Computed values

At the rev-vdW-DF2 level, CH3NC(CH3)N adsorbed on the (100) facet of NiAl with Al as the terminating layer shows a Bader charge on the adsorbate (net) of -1.71 e, a work function change upon adsorption at one adsorbate per 1.0 nm² of -0.70 eV and a highest unscaled harmonic adsorbate frequency ω_max of 3048 cm⁻¹.
At the r2SCAN+rVV10 level, CH4 adsorbed on H-terminated Ge(111), with one H on each top Ge atom (adsorbed as the whole molecule, 0.80 per square nanometre) shows a Bader charge on the adsorbate (net, positive for electron loss) of -0.01 e and a vacuum-level change caused by the adsorbate of -0.02 eV.
At the rev-vdW-DF2 level, atomic H adsorbed on Al/Rh-terminated RhAl(110) precovered with 3.0 Cl per nm² (1.01 nm² cell) shows a Bader charge on the adsorbate (net) of -0.36 e, an adsorption-induced work function change of 0.03 eV and a highest unscaled harmonic adsorbate frequency ω_max of 1089 cm⁻¹.
At the r2SCAN+rVV10 level, MoO2Cl2 adsorbed on the clean adatom–rest-atom reconstructed Si(111)-(2×2) surface (adsorbed as the whole molecule, 0.65 per square nanometre) (remark: not fully relaxed; at best metastable, as a reacted form is lower in r2SCAN+rVV10) shows a Bader charge on the adsorbate (net, positive for electron loss) of -1.87 e, a vacuum-level change caused by the adsorbate of 0.74 eV and an adsorbate spin magnetic moment from Hirshfeld partitioning (absolute value) of 1.84 μB.